DFT results

Calculations on MgZn3O4 in P3m1 (at 6 GPa) with PBEsol yield a hole effective mass (harmonic mean over directions) of 0.713 m_0.
With PW91, we obtain for monoclinic Cr₂Rb₂O₇ in #15 a calculated minimum direct band gap of 2.781 eV.
With MACE-MPA-0 (machine-learned potential), we obtain for orthorhombic ordered InP₀.₂₅Sb₀.₇₅ in #25 a minimum optical phonon frequency ω_min at the Γ point (imaginary modes negative) of 39.44 cm^-1.
With revPBE, we obtain for rhombohedral InBSb₂ in #160 a calculated E_gap of 0.00 eV.
Calculations on scheelite-type HfGeO₄ (+2.25% uniaxial strain along [110]) with SevenNet-0 (machine-learned potential) (remark: without LO-TO splitting) yield a maximum zone-center phonon frequency (no LO-TO splitting) of 723 cm^-1.
Calculations on orthorhombic Zn₃Cd₄S₇ in #44 with PBE yield a hole effective mass (harmonic mean over directions) of 0.395 m_0.
With PBEsol, we obtain for monoclinic Hf₃Ti₂Zr₂Si₅ in #5 a mean atomic volume of 17.2 A^3/atom.
Calculations on rhombohedral ordered Cd₀.₅Zn₀.₅Te in #166 with WC yield a near-Fermi-level density of states (DOS, window half-width ≈ 0.2 eV) of 0.490 states/eV per atom and a mean carrier speed at the Fermi energy of 5.348 10⁵ m/s.
Calculations on K2Te in Fm-3m (+1.8% shear strain between [001] and [110]) with GW (G0W0@PBE) yield a calculated minimum direct band gap of 3.663 eV.
With rev-vdW-DF2, we obtain for orthorhombic AlB₂As₃ in #63 a mean atomic volume of 20.3 A^3/atom.
With LDA, we obtain for rhombohedral SbAlP₂ in #160 a near-Fermi-level density of states (DOS, window half-width ≈ 0.2 eV) of 0.148 states/eV per atom, a mean carrier speed at the Fermi energy of 4.731 10⁵ m/s, a single-crystal elastic constant C11 of 91.31 GPa, a single-crystal elastic constant C12 of 40.83 GPa, a single-crystal elastic constant C13 of 15.59 GPa and a single-crystal elastic constant C33 of 50.11 GPa.
In the lab, unstrained Cu2O (Pn-3m) shows a band gap of 2.1 eV (298 K). Calculations on cuprite Cu₂O (+1.2% biaxial strain in the (110) plane) with PBE0 yield a calculated minimum direct band gap of 2.808 eV.
Calculations on monoclinic ordered MoS₀.₂₅Se₁.₅Te₀.₂₅ in #6 with SevenNet-l3i5+D3(BJ) (machine-learned potential) yield a bulk modulus B of 47 GPa.
Calculations on Ni4Ag5Sn3 in P3m1 (at 6 GPa) with PBEsol+SOC yield a near-Fermi-level density of states (DOS, window half-width ≈ 0.4 eV) of 0.495 states/eV per atom.
With PBEsol, we obtain for monoclinic Al₄GaInN₆ in #8 a D_calc of 4.583 g/cm³, a nearest-neighbor distance averaged over all atoms of 1.913 Å, a lattice constant a of 11.71 Å, a lattice constant b of 3.184 Å, a unit-cell parameter c of 7.572 Å and an angle between the a and c axes of the conventional cell of 104.9 deg.
Calculations on rhombohedral Al₂GaScO₆ in #146 (+3% biaxial strain in the (0001) plane) with CHGNet 0.3.0 (machine-learned potential) (remark: without LO-TO splitting) yield a maximum zone-center phonon frequency (no LO-TO splitting) of 664 cm^-1.